DFT results

rVV10 gives Zr3TiN4 (Pm-3m) a mean density of states in a window of roughly ±0.4 eV centred on E_F of 0.399 states/eV per atom.
DFT-PBEsol predicts that InAlN2 (R-3m) has a lattice parameter a of 3.075 Å, a c-axis lattice parameter of 15.27 Å, a density ρ of 6.767 g/cc, an average nearest-neighbour interatomic distance of 2.139 Å and a closest atom–atom distance of 2.090 Å.
SCAN predicts that neutral interstitial hydrogen in TiHfCN (P4/mmm) (32 atoms per supercell, pure elements as reference) (remark: doubtful: it includes the strain energy of another functional's geometry) has an E_f of 1.64 eV.
PET-OMAD-S (machine-learned potential) predicts that a neutral germanium monovacancy (site 3 of 4) in Ge7Si3 (Cm) (supercell size: 30 atoms, chemical potential limit: Ge-rich) has an E_f of 2.50 eV.
DFT-PBE predicts that a substitutional zinc impurity at the indium site in InBP2 (R3m) (substituted fraction x = 1/7) has a mean density of states in a window of roughly ±0.4 eV centred on E_F of 0.127 states/eV per atom.
SevenNet-l3i5 (machine-learned potential) predicts that Pd5Au3 (I4/mmm) has an atomic volume of 16.4 Å3/atom.
HSE06@PBE gives the (100) surface of GeSi3 (P2/m) (12.8 Å film, hydrogen-capped) a VBM depth below vacuum of 5.01 eV.
DFT-PBE gives MnCoAlSi (F-43m) an atomic volume of 11.2 Å3/atom.